r2SCAN+rVV10 gives the band of the Ge-H stretch of GeH bonded to three Si (one mode per cell) at the reacting site before the step Cl* + H* → HCl(g) (at neighbouring atoms of two dimers in one row (Si-Cl and Ge-H)) on otherwise unpassivated Si(001)-2×1 surface (2.4 nm² cell) a wave number (harmonic) of 2095 cm⁻¹, an anharmonicity-corrected wavenumber (Morse model) of 2016 cm⁻¹ and a vibrational wavenumber in the harmonic approximation with hydrogen exchanged for deuterium of 1491 cm⁻¹.